Calculated properties

Within a mean-field microkinetic model on r2SCAN+rVV10//rev-vdW-DF2 (worse than guessing on published processes), thermal ALD of Mo on Mo(110) from MoCp(CO)2(NO), then O3, then H2 (doses: 10 Pa for 2 s then 100 Pa for 10 s then 100 Pa for 10 s, with 5 s purges) (remark: this model missed its lab check; the model has no sink for the precursor's carbon, so any that stays limits growth; saturation is unsure, as dense layers rebuild the surface; self-limited growth; the cycles swing, perhaps falsely, and their mean is taken) is found to have a net GPC (Mo, 400 °C) of 1.4 atoms/nm².